DFT-r2SCAN gives Ga3Al2P4Sb (space group R3m) an onset of the high-absorption region (α ≥ 10/μm) of 2.613 eV, a R(589 nm) of 32.00 %, a real part of the complex refractive index at 589 nm of 3.602, an absorption index k at 589 nm of 0.092, a real part of the complex refractive index at 193 nm of 1.486 and an absorption index k at 193 nm of 2.777.
DFT-r2SCAN predicts that Ge$_4$STe$_3$ (space group R3m, No. 160) (biaxially strained by -0.5% in the (0001) plane) has a calculated band gap of 0.37 eV.
DFT (LDA) gives Cr$_3$Mn$_3$Ge$_2$ (space group R32, No. 155) a calculated band gap of 0.00 eV.
GW (G0W0 from PBEsol) gives Cu$_7$InO$_4$ (space group C2/m, No. 12) a calculated band gap of 0.48 eV.
MS2 predicts that CS$_2$ (space group P4$_2$/mnm, No. 136) (remark: doubtful) has a hole effective mass m$_h$* harmonically averaged over directions of 1.231 m_0.
DFT-HSE06 predicts that K$_2$TeI$_2$Br$_2$ (space group P4$_2$/mnm, No. 136) has a heat of formation of -1.14 eV atom⁻¹.
HSE06+D3(BJ) predicts that P$_4$SO$_6$ (space group P2$_1$/c, No. 14) (at p = 3 GPa) has an atomic volume of 13.5 Å³/atom.
DFT-r2SCAN predicts that PbW$_3$ (space group Pm$\bar{3}$n, No. 223) (in the W$_3$Ge lattice) has a Poisson's ratio from the Hill-averaged bulk and shear moduli of 0.340, an isotropic aggregate V$_P$ of 5.428 km/s, a transverse acoustic velocity v$_T$ in polycrystalline form of 2.676 km/s and a Debye temperature derived from elastic moduli of 360.0 K.
DFT-PBEsol gives HgPdZrMg (space group F$\bar{4}$3m, No. 216) a heat of formation of -0.50 eV atom⁻¹.
Hartree-Fock gives W3MoO12 (space group I4mm) a calculated lowest direct band-gap energy E$_{dir}$ of 9.087 eV.
DFT-r2SCAN gives PdRuF6 (space group P312) a heat of formation of -1.76 eV atom⁻¹.
PBEsol+D3(BJ) gives SnLi$_8$GeO$_8$ (space group Amm2, No. 38) an electron effective mass of 0.58 m_0.
DFT-PBEsol predicts that YRuPO (space group P4/nmm) has an atomic volume of 15.2 Å³/atom.
rev-vdW-DF2 predicts that Nb2Pt3S4Se6 (space group P3m1) has a density of states N(E) averaged over approximately E$_F$ ± 0.4 eV of 0.388 states/eV per atom.
SevenNet-0 (machine-learned potential) predicts that YSc2Al2N5 (space group R3m) has a heat of formation of -1.48 eV atom⁻¹.
GFN1-xTB (tight binding) predicts that PbPd$_7$ (space group Fm$\bar{3}$m, No. 225) (at p = 2 GPa) has an atomic volume of 16.2 Å³/atom.
DFT-r2SCAN gives Au$_3$Nb (space group Pmmn, No. 59) a bulk modulus B$_0$ of 182 GPa.
DFT-HSE06 gives RuUSb$_2$ (space group P4/nmm, No. 129) a density of states N(E) averaged over approximately E$_F$ ± 0.2 eV of 0.438 states/eV per atom, a spin polarisation near the Fermi level of 15.76 % and a largest local spin magnetic moment μ$_{spin}$ of 2.144 Bohr magnetons.
DFT-PBEsol gives Ni$_4$Pt$_4$CoFe$_3$ (space group Pmm2, No. 25) (shear strain of +3.6% between the [001] and [100] directions) a ⟨d$_{NN}$⟩ of 2.526 angstrom, a shortest Pt–neighbor distance in the first coordination shell of 2.511 angstrom and a longest Pt bond length in the first coordination shell of 2.698 angstrom.
mBEEF gives HgBe3S3Se (space group Pmm2) an atomic volume of 17.5 Å³/atom.
DFT (LDA) predicts that Ru$_8$Pt (space group I4/mmm, No. 139) (in the PtNi$_8$ lattice) has a density of states N(E) averaged over approximately E$_F$ ± 0.2 eV of 0.786 states/eV per atom.
r2SCAN-L gives Fe$_2$Ca$_3$O$_5$Cl$_2$ (space group I4/mmm, No. 139) a density of states N(E) averaged over approximately E$_F$ ± 0.4 eV of 0.299 states/eV per atom, a spin polarisation near the Fermi level of -31.11 % and a largest local spin magnetic moment μ$_{spin}$ of 3.438 Bohr magnetons.
HSE06+D3 gives C$_{10}$H$_{12}$N$_2$O$_8$S$_2$ (space group P$\bar{1}$, No. 2) a calculated lowest direct band-gap energy E$_{dir}$ of 5.220 eV.
DFT-PBEsol predicts that MnMgSe$_2$ (space group P$\bar{4}$m2, No. 115) (biaxially strained by +1% in the (001) plane) has a hole effective mass m$_h$* harmonically averaged over directions of 0.354 m_0, a largest local spin magnetic moment μ$_{spin}$ of 4.280 Bohr magnetons, a magnetocrystalline anisotropy energy (positive for an easy axis) of 0.028 meV atom⁻¹, a K$_{MCA}$ (> 0 for an easy axis) of 0.178 MJ/m³, an orbital moment of the most magnetic element of 0.012 Bohr magnetons and a strain energy of 0.588 meV atom⁻¹.